First-principles data

Formula & Space group & Case & Theory & Remark & Result \\
\hline
HfPtSe3Te & Pm & - & LDA & - & DOS near E_F (about ±0.2 eV) 0.186 states/eV per atom \\
NiAs-type CrSb(10-10) & - & t_film = 7.0 Å & GGA-PBE & - & DOS near E_F (about ±0.2 eV) 0.428 states/eV per atom; spin polarization near the Fermi level 66.44 %; max. atomic spin moment m_s 3.039 μB \\
rutile VO2 & P42/mnm & (100) surface, 11.4 Å film & LDA & doubtful & DOS near E_F (about ±0.2 eV) 0.672 states/eV per atom \\
TaMo4(010) & Fmmm & t_film = 6.8 Å & GGA-PBE & - & DOS near E_F (about ±0.2 eV) 0.953 states/eV per atom \\
Ti2CTe2 & I4/mmm & 2D sheet, 1L & rev-vdW-DF2 & - & DOS near E_F (about ±0.2 eV) 0.875 states/eV per atom \\
NbSiAs & - & (100) film, about 10 Å thick, with Ge for the outermost As & GGA-PBEsol & - & DOS near E_F (about ±0.2 eV) 0.552 states/eV per atom \\
SrSc2HfGe2 & I4mm & (100) surface, 8.5 Å film & GGA-PBE & - & DOS near E_F (about ±0.2 eV) 1.109 states/eV per atom \\
HfWN2(11-20) & P-6m2 & t_film = 8.8 Å & GGA-PBE & - & DOS near E_F (about ±0.2 eV) 0.472 states/eV per atom \\
face-centered cubic Pd(001) & - & t_film = 11.6 Å & GGA-PBEsol & - & DOS near E_F (about ±0.2 eV) 2.099 states/eV per atom \\
rutile-type IrO2(100) & - & t_film = 11.4 Å & BLYP & - & DOS near E_F (about ±0.2 eV) 0.847 states/eV per atom \\
LiZrNbCu(010) & Pmm2 & t_film = 15.2 Å & GGA-PBE & - & DOS near E_F (about ±0.2 eV) 0.920 states/eV per atom \\
PdAsSe & P213 & (110) surface, 8.6 Å film & r²SCAN+rVV10 & - & DOS near E_F (about ±0.2 eV) 0.410 states/eV per atom \\
PdNiSi2(010) & P2_1/m & t_film = 3.4 Å & GGA-PBE & doubtful & DOS near E_F (about ±0.2 eV) 0.542 states/eV per atom \\
CaMnFeAs2(100) & I-4m2 & t_film = 5.7 Å & LDA & - & DOS near E_F (about ±0.2 eV) 0.785 states/eV per atom; spin polarization near the Fermi level 5.91 %; max. atomic spin moment m_s 2.956 μB \\
HFeSe2(100) & Pnma & t_film = 17.9 Å & GGA-PBEsol & doubtful & DOS near E_F (about ±0.2 eV) 0.708 states/eV per atom \\
Mo & Im-3m & (111) surface, 4.5 Å film & r²SCAN & doubtful & DOS near E_F (about ±0.2 eV) 0.586 states/eV per atom \\
AuCuSn2 & - & (10-10)-oriented slab, ~7 Å thick, outermost Sn replaced by Ga & revPBE & - & DOS near E_F (about ±0.2 eV) 0.387 states/eV per atom \\
ZrSnSe4 & P2/m & 2D sheet, 1L & r²SCAN & - & DOS near E_F (about ±0.2 eV) 0.163 states/eV per atom \\
HfReSi(10-10) & P-62m & t_film = 6.0 Å & optB88-vdW & - & DOS near E_F (about ±0.2 eV) 0.630 states/eV per atom \\
AuIn4(100) & C2/m & t_film = 12.1 Å & rSCAN & - & DOS near E_F (about ±0.2 eV) 0.403 states/eV per atom \\
Co(001) & Fm-3m & t_film = 7.0 Å & revPBE & - & DOS near E_F (about ±0.2 eV) 1.211 states/eV per atom; spin polarization near the Fermi level -75.09 %; max. atomic spin moment m_s 1.866 μB \\
Zr2BC & R-3m & (10-10) surface, 3.9 Å film & AM05 & - & DOS near E_F (about ±0.2 eV) 0.416 states/eV per atom \\
hcp Ni(0001) & P6_3/mmc & t_film = 6.0 Å & GGA-PBE & - & DOS near E_F (about ±0.2 eV) 1.999 states/eV per atom; spin polarization near the Fermi level -83.42 %; max. atomic spin moment m_s 0.732 μB \\
AlIn & P4/mmm & (101) surface, 5.1 Å film & LDA & - & DOS near E_F (about ±0.2 eV) 0.615 states/eV per atom \\
corundum-type Ti2O3(0001) & R-3c & t_film = 4.6 Å & GGA-PBE & - & DOS near E_F (about ±0.2 eV) 0.629 states/eV per atom \\
ZnGe2SiTe2 & R3m & 2D sheet, 2 layers thick & PBE+D3(BJ) & - & DOS near E_F (about ±0.2 eV) 0.278 states/eV per atom \\
Hf3TaS3Se5 & Pm & 2D sheet, 1L & vdW-DF-cx & - & DOS near E_F (about ±0.2 eV) 0.297 states/eV per atom \\
Li & - & (110)-oriented slab, ~7 Å thick, outermost Li replaced by Ca & GGA-PBEsol & - & DOS near E_F (about ±0.2 eV) 1.548 states/eV per atom \\
NiAl6(11-20) & R-3m & t_film = 5.6 Å & GGA-PBEsol & - & DOS near E_F (about ±0.2 eV) 0.408 states/eV per atom \\
ZrWC & P3m1 & - & GGA-PBE & - & DOS near E_F (about ±0.2 eV) 0.545 states/eV per atom; average Fermi velocity 2.122 10⁵ m/s \\
KIn4 & I4/mmm & - & GGA-PBE & - & DOS near E_F (about ±0.2 eV) 0.395 states/eV per atom \\
TiAl3-type TaGa3(100) & - & t_film = 9.5 Å & r²SCAN & - & DOS near E_F (about ±0.2 eV) 0.391 states/eV per atom \\